Simulation summary

HSE06 run on TiPtNi3Al5 (No. 1) finished: density of states within about 0.4 eV of the Fermi level = 0.321 states/eV per atom
PBEsol run on Pt2In3 (P-3m1), Sn substituting for In (11-fold site), 1 in 18 finished: density of states within about 0.4 eV of the Fermi level = 0.267 states/eV per atom
r²SCAN-L run on LuCu2Si2 (I4/mmm), neutral Si vacancy, 25-atom cell finished: density of states within about 0.4 eV of the Fermi level = 0.291 states/eV per atom
HSE06 run on Ti6Al2N (No. 164), Ti_Al^0, supercell of 27 atoms finished: density of states within about 0.4 eV of the Fermi level = 0.603 states/eV per atom
HSE12s run on Mg14CuBi (No. 187) finished: density of states within about 0.4 eV of the Fermi level = 0.352 states/eV per atom
HSE06 run on HfZrCS (P-3m1), neutral S-on-C antisite (next to 6 Zr), 32-atom cell finished: density of states within about 0.4 eV of the Fermi level = 0.227 states/eV per atom
PBEsol run on SrIrRh2Ga4 (No. 166), Na_Sr, 1 in every 4 substituted finished: density of states within about 0.4 eV of the Fermi level = 0.371 states/eV per atom
SCAN run on Sr3Mg4Y (No. 123), Sr_i^0, supercell of 32 atoms finished: density of states within about 0.4 eV of the Fermi level = 0.839 states/eV per atom
SOGGA run on Y3Zn2Al7 (No. 166), V_Y^0 (20-fold site), supercell of 48 atoms finished: density of states within about 0.4 eV of the Fermi level = 0.339 states/eV per atom
PBEsol run on ZrCu5Al7 (C2), neutral Al-on-Cu antisite (next to 6 Al and 4 Cu), 26-atom cell finished: density of states within about 0.4 eV of the Fermi level = 0.280 states/eV per atom
PBEsol run on NbW3 (P42/mmc), neutral W vacancy (12-fold site), 32-atom cell finished: density of states within about 0.4 eV of the Fermi level = 0.690 states/eV per atom
HSE06 run on ordered CoAs0.25Sb0.75 (No. 25) finished: density of states within about 0.4 eV of the Fermi level = 0.459 states/eV per atom
SCAN+rVV10 run on Cr3Ge (No. 223), Sn_Ge, 1 in every 8 substituted finished: density of states within about 0.4 eV of the Fermi level = 0.747 states/eV per atom
HSE06 run on tetragonal V5Si3 finished: density of states within about 0.4 eV of the Fermi level = 0.477 states/eV per atom
r²SCAN+D3(BJ) run on ordered PtSe1.5Te0.5 (No. 156), Pt_Te^0 (site 2 of 2), supercell of 36 atoms (remark: doubtful: the average over energy may be far from the value at the Fermi level itself, and can even change the other way) finished: density of states within about 0.4 eV of the Fermi level = 0.241 states/eV per atom
r2SCAN run on MgAgBi (No. 129) finished: density of states within about 0.4 eV of the Fermi level = 0.178 states/eV per atom
HISS run on Ca3PtZn8 (No. 166), V_Ca^0 (20-fold site), supercell of 48 atoms finished: density of states within about 0.4 eV of the Fermi level = 0.348 states/eV per atom
LDA run on BeCu (Pm-3m), Si substituting for Be, 1 in 16 finished: density of states within about 0.4 eV of the Fermi level = 0.240 states/eV per atom
r2SCAN run on ordered LaAgSi0.5Sn0.5 (No. 156), Ag_Si^0, supercell of 24 atoms (remark: doubtful: the cells may differ in a second way, such as a distortion that only some of them made, so their differences needn't come from the stated change) finished: density of states within about 0.4 eV of the Fermi level = 0.422 states/eV per atom
HSE06 run on V3WMo4 (P4/mmm), neutral V vacancy (site 2 of 3), 32-atom cell finished: density of states within about 0.4 eV of the Fermi level = 0.591 states/eV per atom
r²SCAN-L run on La6RhCo2 (P-31m) finished: density of states within about 0.4 eV of the Fermi level = 0.949 states/eV per atom
r2SCAN run on W2Si (No. 70) finished: density of states within about 0.4 eV of the Fermi level = 0.457 states/eV per atom
r2SCAN run on RuSn2 (I4/mcm), Ge substituting for Sn, 25% Ge finished: density of states within about 0.4 eV of the Fermi level = 0.596 states/eV per atom
PBEsol run on RuTlTeO6 (No. 149), He_i^0, supercell of 27 atoms finished: density of states within about 0.4 eV of the Fermi level = 0.411 states/eV per atom, spin polarisation near the Fermi level = -14.11 %, net spin moment of the cell = 3.649 μB, largest spin moment on one atom = 0.839 μB